First-principles data

## TiNbAl6 (space group P4/mmm), Cd substituting for Al (next to 8 Al and 4 Nb), 1 in 24
MACE-MPA-0 (machine-learned potential) results
energy of substitution: 1.68 eV

## Zn4PbGe3O8, sheet
DFT-PBE results
remark: doubtful
ionization potential: 4.60 eV

## trigonal ZnCdMgTe₃ (space group No. 156), neutral Zn-on-Mg antisite, 24-atom cell, from the pure elements
DFT-PBE results
defect formation energy: 0.85 eV

## 4H-carborundum, Si-site In (site 2 of 2), 1 in 16
SevenNet-l3i5 (machine-learned potential) results
energy of substitution: 3.60 eV

## monoclinic Ge₃SiC (space group No. 8)
GFN1-xTB (tight binding) results
DOS within ~0.4 eV of E_F: 0.082 states/eV per atom
mixing enthalpy with respect to Cm Ge₃Si₂ and Cm Ge₃C₂: -34.04 meV/atom

## monoclinic W₂Nb₂CN₃ (space group No. 6), W-site Mn (next to 2 C and 4 N), 1 in 6
DFT-PBEsol results
DOS within ~0.4 eV of E_F: 0.198 states/eV per atom
DOS spin polarization near E_F: 24.50 %
net μ_spin per cell: 2.447 μ_B
largest atomic spin magnetic moment: 2.174 μ_B

## trigonal Al₂Ga₃InN₆ (space group No. 156)
DFT-PBEsol results
lattice parameter a: 3.211 Å
lattice constant c: 15.74 Å

## monoclinic Ti₂ZrPb₃O₉ (space group No. 6), neutral Pb vacancy (8-fold site), 30-atom cell, from the pure elements
vdW-DF-cx results
defect formation energy: 4.56 eV

## tetragonal Pb₃ZnO₄ (space group No. 99), Pb-site In (site 3 of 3), 16.7% In
revPBE+D3(BJ) results
net μ_spin per cell: 1 μ_B
largest atomic spin magnetic moment: 0.093 μ_B

## monoclinic MoW₂Nb₂ (space group No. 8)
TPSS results
DOS within ~0.4 eV of E_F: 0.554 states/eV per atom

## MoSi2-type PdZr₂ (100) surface (space group No. 139), 5.0 Å film
MACE-MPA-0 (machine-learned potential) results
remark: doubtful: the cell's symmetry or starting geometry may have kept it from a lower structure
surface energy per unit area: 1.79 J m-2

## cubic Sn₃SiGe₄ (space group No. 215)
AM05 results
calculated E_g: 0.00 eV